Calculated properties

formula	theory	μ_spin(Gd) [μ_B]
cubic Gd2O3	hybrid DFT (HSE06)	6.88